First-principles data

## Na3As-type Li3P, vacant Li site (VLi), 4f site at (1/3, 2/3, 0.58)
HSE06 results
transition level above valence band (0/-1): 0.13 eV
transition level below conduction band (0/-1): 1.17 eV

## (100) ZrPdSi surface (Pnma, #62), top layer Zr, then Pd
r²SCAN results
surface energy: 2.43 J/m²

## Ag2Ti4O9 (C2/m), interstitial Ti
r2SCAN with HSE06 band edges results
remark: further charges may be stable
zero phonon line (electron capture at charge +3): 1.81 eV
relaxation energy (electron capture at charge +3): 0.52 eV
mean phonon energy (electron capture at charge +3): 53 meV
lower bound on the Huang Rhys factor (electron capture at charge +3): 9.9
classical barrier to nonradiative capture (electron capture at charge +3): 0.80 eV
emission peak if radiative (electron capture at charge +3): 1.29 eV

## BiB2O4F (P32, #145), O-on-F antisite defect (OF)
r2SCAN with HSE06 band edges results
remark: further charges may be stable
unpaired electrons (charge 0): 1
unpaired electrons (charge -1): 0.00

## (100) LaAsO surface (P21/m, #11), top layer La, then O
r²SCAN results
work function: 2.77 eV

## (110) CaLaSb4 surface (Cmmm, #65), top layer half a layer of LaSb2, then CaSb2
r2SCAN+rVV10 results
work function: 3.87 eV

## 4H-SiC (P63mc), Be on Si's site next to Ge on Si's site
HSE06 results
binding energy (positive if they attract) (Fermi level at the valence band's top): 0.00 eV
binding energy (positive if they attract) (Fermi level at mid-gap): -0.01 eV
binding energy (positive if they attract) (Fermi level at the conduction band's bottom): -0.01 eV
binding energy (positive if they attract) (between neutral defects): 0.00 eV

## Ag2Al2SeS3 (C2, #5), neutral vacant Ag site (VAg), Ag-rich chemical potentials
r²SCAN results
unrelaxed formation energy: 1.42 eV

## Ba7Ir6O19 (C2/m, #12)
r²SCAN results
calculated least direct gap: 0.28 eV
calculated band gap with spin-orbit coupling: 0.00 eV

## (110) Cr4GeS8 surface (F-43m, #216), top layer S (out of CrS2), then CrS (out of CrS2) and Cr2GeS4, from the bulk band edges
HSE06 results
ionization potential: 6.30 eV

## (100) ordered In0.75Al0.25Sb surface (P-43m, #215), top layer half a layer of In, then 2 Sb
r2SCAN+rVV10 results
surface energy: 0.71 J/m²

## ordered Cd0.25Zn0.75Se (P-43m, #215)
r²SCAN results
volume: 24.2 Å³ per atom